compound & symmetry & method & result \\
\hline
Sc6P2Te3S & C2/m & r²SCAN & ΔH_f -1.6 eV/atom \\
SmTbNBr3 & C2/m & r²SCAN+rVV10 & energy offset between the first and second valence bands 0.35 eV \\
C14H10BrN3 & Cc & HSE & calculated band gap E_g 2.8 eV \\
Mg4Zn2Al & R-3m & r²SCAN & reflectivity (450 nm) 80 %; reflectivity (550 nm) 79 %; reflectivity (633 nm) 80 %; reflectivity (650 nm) 80 % \\